Simulation summary

Na6PBi in P-6m2, neutral vacant Na site (3-fold site), 24-atom supercell, referenced to the pure elements
functional: SevenNet-l3i5 (machine-learned potential)
E_form: 0.7 eV

MoW2GeSi5 in I4mm, neutral Mo antisite on the Si site (site 3 of 5), 36-atom supercell, referenced to the pure elements
functional: GGA-PBE
remark: doubtful: it includes the strain energy of another functional's geometry
E_form: 3.4 eV